DFT results

Within ωB97M-V//ωB97X-D3(BJ), the dissociation of Ru(CO)$_{4}$(PH$_{3}$)⁺ into Ru(CO)$_{4}$⁺ and PH$_{3}$ in the gas phase (remark: not checked against measurements; far from the other functionals) is found to have a ΔE of dissociation at 0 K of 1.44 eV.

the gas-phase dissociation TiCl(OMe)⁻ → Ti(OMe) + Cl⁻ was studied in ωB97M-V//ωB97X-D3(BJ) (remark: not checked against measurements; a ground state's spin is unsure), where its ΔE of dissociation at 0 K equals 2.64 eV.

Within ωB97M-V//ωB97X-D3(BJ), the gas-phase F-loss channel CHF$_{2}$Cl⁻ → CHFCl⁻ + F (parent anion made up of loosely bound fragments) (remark: not checked against measurements) is found to have a ΔE of dissociation at 0 K of 4.36 eV.

Within ωB97M-V//ωB97X-D3(BJ), the dissociation of In(OH)$_{2}$⁺ into In(OH)⁺ and OH in the gas phase (remark: not checked against measurements) is found to have a ΔE of dissociation at 0 K of 3.13 eV.

Within ωB97M-V//ωB97X-D3(BJ), gas-phase cleavage of the parent ion WF$_{3}$Cl$_{2}$⁺ into the fragment ion WF$_{3}$Cl⁺ and atomic Cl (remark: not checked against measurements) is found to have a ΔE of dissociation at 0 K of 3.03 eV.

the gas-phase dissociation AgCl(CO)⁺ → AgCl⁺ + CO was studied in ωB97M-V//ωB97X-D3(BJ) (remark: not checked against measurements), where its ΔE of dissociation at 0 K equals 1.05 eV.

Within ωB97M-V//ωB97X-D3(BJ), the gas-phase dissociation CoCl2(OH)⁺ (rearranged) → CoCl2⁺ + OH (remark: not checked against measurements; unsure, as CCSD(T) disagrees) is found to have a ΔE of dissociation at 0 K of 2.19 eV.

Within ωB97M-V//ωB97X-D3(BJ), the gas-phase dissociation SiF3(Me-amd)⁻ → SiF2(Me-amd) + F⁻ (Me-amd: N,N'-dimethylacetamidinato) (remark: not checked against measurements; the ion is at best metastable; a dipole-bound anion wouldn't show in this basis) is found to have a ΔE of dissociation at 0 K of 3.55 eV.

Within ωB97M-V//ωB97X-D3(BJ), the gas-phase dissociation InHMeCl⁺ → InHCl + CH3⁺ (remark: not checked against measurements) is found to have a ΔE of dissociation at 0 K of 3.16 eV.

Within ωB97M-V//ωB97X-D3(BJ), the fragmentation pathway [SnBrI]⁺ → SnI + [Br]⁺ (gas phase) (remark: not checked against measurements) is found to have a ΔE of dissociation at 0 K of 5.85 eV.

Within ωB97M-V//ωB97X-D3(BJ), the gas-phase dissociation MnMe(CO)4⁺ → Mn(CO)4 + CH3⁺ (remark: not checked against measurements; far from the other functionals; a ground state's spin is unsure) is found to have a ΔE of dissociation at 0 K of 4.51 eV.

the gas-phase dissociation Co(NMe2)2⁻ → Co(NMe2) + NMe2⁻ was studied in ωB97M-V//ωB97X-D3(BJ) (remark: not checked against measurements; a ground state's spin is unsure; spin-contaminated), where its ΔE of dissociation at 0 K equals 3.55 eV.